DFT-r2SCAN predicts that intermetallic TiVNb₆ [P4/mmm] has a density of states N(E) averaged over approximately EF ± 0.2 eV of 1.617 states/eV per atom.
TM predicts that intermetallic PdGa [Pm-3m] has a density of states N(E) averaged over approximately EF ± 0.2 eV of 0.345 states/eV per atom and a ⟨vF⟩ of 8.603 10⁵ m/s.
DFT-PBEsol predicts that TiVMo₂O₆ (titanium vanadium molybdenum oxide) [R3] (under biaxial strain of +3.6% in the (0001) plane) (remark: doubtful: it relaxed to a cell whose proportions differ from the given one's by over 8%) has a density of states N(E) averaged over approximately EF ± 0.2 eV of 0.485 states/eV per atom, a spin polarization near EF of -44.33 %, a largest local spin magnetic moment μ_spin of 1.183 Bohr magnetons, a strain energy of 16.88 meV per atom and an avg. in-plane stress (+ = tension) of 6.942 GPa.
DFT (LDA) gives Zr₂AgSi (zirconium silver silicide) [P4/mmm] a density of states N(E) averaged over approximately EF ± 0.2 eV of 0.705 states/eV per atom and a ⟨vF⟩ of 4.073 10⁵ m/s.
DFT (LDA) predicts that As3 Ga3 In1 N1 [Amm2] has a density of states N(E) averaged over approximately EF ± 0.2 eV of 0.222 states/eV per atom.
DFT-r2SCAN predicts that TaHfMo2P4 [Amm2] (on the lattice of TaNbMo2P4) has a density of states N(E) averaged over approximately EF ± 0.2 eV of 0.277 states/eV per atom.
TM predicts that intermetallic Y₂Pt₃NiAl₂ [P3m1] has a density of states N(E) averaged over approximately EF ± 0.2 eV of 0.572 states/eV per atom.
DFT-r2SCAN gives intermetallic FeNi₄ [Immm] (under biaxial strain of +3% in the (100) plane) a density of states N(E) averaged over approximately EF ± 0.2 eV of 0.933 states/eV per atom, a spin polarization near EF of -69.56 %, a largest local spin magnetic moment μ_spin of 3.099 Bohr magnetons, a strain energy of 23.97 meV per atom and an avg. in-plane stress (+ = tension) of 11.39 GPa.
AM05 gives Ni2Si3 [P63/mmc] a density of states N(E) averaged over approximately EF ± 0.2 eV of 0.275 states/eV per atom.
DFT-r2SCAN gives PtIrSi (platinum iridium silicide) [P4/nmm] a density of states N(E) averaged over approximately EF ± 0.2 eV of 0.444 states/eV per atom, a free-carrier plasma energy averaged over all directions of 4.752 eV, an ab-plane unscreened plasma frequency of 4.812 eV, an unscreened plasma frequency along c of 4.630 eV, a mean ρ0 × λ over crystal directions of 12.45 10⁻¹⁶ Ω m² and an in-plane ρλ product of 11.96 10⁻¹⁶ Ω m².
optB86b-vdW gives ZrNi2Si2 [I4/mmm] (-0.75% biaxial strain in the (110) plane) a density of states N(E) averaged over approximately EF ± 0.2 eV of 0.569 states/eV per atom, a strain energy of 1.587 meV per atom and an avg. in-plane stress (+ = tension) of -2.438 GPa.
DFT (LDA) gives ZrTi₂NbN₄ (zirconium titanium niobium nitride) [R3m] (lattice fixed to that of ZrTi₂VN₄) a density of states N(E) averaged over approximately EF ± 0.2 eV of 0.372 states/eV per atom.
DFT-r2SCAN gives RuCoAl [Cmcm] (-0.8% biaxial strain in the (001) plane) a density of states N(E) averaged over approximately EF ± 0.2 eV of 0.655 states/eV per atom, a spin polarization near EF of -45.10 %, a largest local spin magnetic moment μ_spin of 2.081 Bohr magnetons, a strain energy of 2.044 meV per atom and an avg. in-plane stress (+ = tension) of -3.123 GPa.
r²SCAN+rVV10 predicts that Rh2AuGe [P4/mmm] has a density of states N(E) averaged over approximately EF ± 0.2 eV of 0.616 states/eV per atom and a ⟨vF⟩ of 3.196 10⁵ m/s.
LDA (VWN) predicts that intermetallic Zr₄AuZn₃ [P4/mmm] has a density of states N(E) averaged over approximately EF ± 0.2 eV of 0.660 states/eV per atom.
vdW-DF2 predicts that intermetallic RuNiZnGa [F-43m] has a density of states N(E) averaged over approximately EF ± 0.2 eV of 0.458 states/eV per atom, a ⟨vF⟩ of 4.754 10⁵ m/s, a free-carrier plasma energy averaged over all directions of 4.779 eV and a mean ρ0 × λ over crystal directions of 12.32 10⁻¹⁶ Ω m².
DFT-HSE06 gives C1 Si7 [Amm2] (under biaxial strain of -2% in the (010) plane) a density of states N(E) averaged over approximately EF ± 0.2 eV of 0.053 states/eV per atom.
DFT-PBEsol gives CdMoN2 [P63mc] a density of states N(E) averaged over approximately EF ± 0.2 eV of 0.150 states/eV per atom, a polycrystalline shear modulus in the Voigt-Reuss-Hill approximation of 90.91 GPa, a Hill-averaged Young's modulus of 237.1 GPa, an elastic tensor component C11 of 398.3 GPa, an elastic tensor component C12 of 139.1 GPa and an elastic tensor component C13 of 83.63 GPa.
BEEF-vdW gives intermetallic SrAgZnAl₂ [Imm2] a density of states N(E) averaged over approximately EF ± 0.2 eV of 0.524 states/eV per atom.
rev-vdW-DF2 predicts that Hf2 S1 Se2 Te1 [P3m1] (ε_[11-20] = +0.75%, uniaxial) has a density of states N(E) averaged over approximately EF ± 0.2 eV of 0.213 states/eV per atom.
mBEEF gives L12 TaCo₃ a density of states N(E) averaged over approximately EF ± 0.2 eV of 0.619 states/eV per atom and a ⟨vF⟩ of 3.143 10⁵ m/s.
DFT (LDA) gives intermetallic Mn₅Sn [Cmmm] (lattice fixed to that of Mn₅Ge) a density of states N(E) averaged over approximately EF ± 0.2 eV of 1.012 states/eV per atom, a spin polarization near EF of 8.38 % and a largest local spin magnetic moment μ_spin of 2.496 Bohr magnetons.
LDA (VWN) gives V2Ni3 [I4/mmm] a density of states N(E) averaged over approximately EF ± 0.2 eV of 1.010 states/eV per atom.
DFT-r2SCAN gives Ge1 Sb1 Sc1 [P4/nmm] a density of states N(E) averaged over approximately EF ± 0.2 eV of 0.593 states/eV per atom, a free-carrier plasma energy averaged over all directions of 5.480 eV, an ab-plane unscreened plasma frequency of 6.312 eV, a mean ρ0 × λ over crystal directions of 11.76 10⁻¹⁶ Ω m², an in-plane ρλ product of 9.272 10⁻¹⁶ Ω m² and a ρλ product along [001] of 25.37 10⁻¹⁶ Ω m².